formula & symmetry & case & theory & remark & result \\
\hline
W₃GeSi₅ & Fmm2 & (010)-oriented surface, d_slab = 6.8 Å & DFT (PBEsol) & - & work function 4.42 eV \\
GaAl₂Sb₃ & P3m1 & neutral Ga-on-Al antisite (GaAl) (site 2 of 2), 24-atom cell, chemical potentials of the pure elements & DFT (PBE) & - & formation energy 0.03 eV \\
Ni₂Cu₃ & C2/m & (001)-oriented surface, d_slab = 7.9 Å & PET-OMat-S (machine-learned potential) & - & surface energy 2.39 J/m2 \\
InAlO₃ & Cc & - & MACE-MPA-0 (machine-learned potential) & - & lowest optical phonon at the zone centre (negative if imaginary) 97.29 cm⁻¹ \\
orthorhombic BaH₂ & - & (100)-oriented surface, d_slab = 6.6 Å & HSE06@PBE & - & electron affinity 1.75 eV \\
HfZr₂TiO₈ & C222 & - & DFT (PBE) & - & volume 13.7 Å³/atom \\
CdI2-type MgBr₂ & - & two-dimensional structure, thickness 1 layer & PBE+D3(BJ) & - & electron affinity 2.47 eV \\
CdSnS₃ & R3̄ & Bi-on-Cd substitution (BiCd), 1 of 6 replaced & PBEsol+D3(BJ) & doubtful: it includes the strain energy of another functional's geometry & substitution energy 0.90 eV \\